According to r2SCAN meta-GGA, GeN4Sc2Zn in Pm, monoclinic has a ΔE_f of -1.02 eV atom⁻¹.
According to DFT (PBEsol), BCu2InSe4 in I-4, tetragonal has a ΔE_f of -0.24 eV atom⁻¹.
According to PET-OMat-S (machine-learned potential), Pd4Se7S in P3m1 (remark: doubtful: it includes the strain energy of another functional's geometry) has a ΔE_mix vs. P-3m1 PdSe2 and P-3m1 PdS2 of 2.367 meV per atom.
According to r2SCAN+rVV10, CaIrRuGe2 in I-4m2 has a mean atomic volume of 17.8 Å3/atom.